We ran DD-PBE0 on HSE06 geometries on the H_i–Ga_Sn center in rutile SnO2 [P42/mnm] (charge +1, spin 1/2, about C1 symmetry, nucleus: Sn with 6 O at 2.02 to 2.18 Å, 2.18 Å from the atom with the most spin) (remark: the isotropic part lacks core polarization) and found that its isotropic ¹¹⁹Sn hyperfine coupling constant A_iso is 109 MHz and its A_dip(¹¹⁹Sn) (A∥ = A_iso + 2A_dip) is 5.96 MHz.